Task: estimate the PBE+D3 result for wurtzite boron phosphide (ε_biax = +2% in the (0001) plane).
Answer: strain energy E_s 13.07 meV/atom and half-trace of the in-plane stress tensor (compression negative) 8.425 GPa

Task: estimate the DFT-PBEsol result for wurtzite ZnTe in P63mc (-3.6% biaxial strain in the (0001) plane).
Answer: strain energy E_s 26.33 meV/atom and half-trace of the in-plane stress tensor (compression negative) -4.286 GPa

Task: estimate the RPBE result for rhombohedral SnGeSSe in R3m (+3% biaxial (0001) strain at constant perpendicular cell length).
Answer: strain energy E_s 13.96 meV/atom and half-trace of the in-plane stress tensor (compression negative) 2.536 GPa

Q: What does MEAM (force field) give for hcp Y in P63/mmc (-0.75% biaxial strain in the (11-20) plane)?
A: The strain energy E_s is 0.977 meV/atom and the half-trace of the in-plane stress tensor (compression negative) is -0.631 GPa.

Q: What does GFN1-xTB (tight binding) give for zinc blende Sn0.5Ge0.5 (ε_biax = +0.8% in the (001) plane)?
A: The strain energy E_s is 0.806 meV/atom and the half-trace of the in-plane stress tensor (compression negative) is 0.543 GPa.

Task: estimate the PET-OMAD-S (machine-learned potential) result for tetragonal InAl2P2As in I-4m2 (ε_biax = -1.5% in the (001) plane).
Answer: strain energy E_s 3.190 meV/atom and half-trace of the in-plane stress tensor (compression negative) -1.513 GPa

Q: What does WC give for tetragonal potassium tetrabromopalladate in P4/mmm (+3% uniaxial deformation along [001], cell otherwise fixed)?
A: The strain energy E_s is 1.583 meV/atom and the uniaxial stress σ (positive in tension) is 0.519 GPa.

Task: estimate the PW91 result for calcite (calcium carbonate) (+1.6% biaxial (0001) strain at constant perpendicular cell length).
Answer: strain energy E_s 3.983 meV/atom and half-trace of the in-plane stress tensor (compression negative) 3.034 GPa

Q: What does Stillinger-Weber (force field) give for Zn2SSe in P3m1 (+1.6% biaxial strain in the (0001) plane, other dimensions held)?
A: The strain energy E_s is 6.002 meV/atom and the half-trace of the in-plane stress tensor (compression negative) is 2.731 GPa.

Q: What does PET-OMat-S (machine-learned potential) give for wurtzite GaN in P63mc (-1% uniaxial strain along [0001])?
A: The strain energy E_s is 1.348 meV/atom and the uniaxial stress σ (positive in tension) is -3.580 GPa.

Task: estimate the DFT-PBE result for alpha-quartz silicon dioxide in P3_121 (ε_biax = +0.5% in the (0001) plane).
Answer: strain energy E_s 0.112 meV/atom and half-trace of the in-plane stress tensor (compression negative) 0.386 GPa

Task: estimate the DFT-PBE result for c-boron nitride (+3% uniaxial deformation along [110], cell otherwise fixed).
Answer: strain energy E_s 13.86 meV/atom and uniaxial stress σ (positive in tension) 24.87 GPa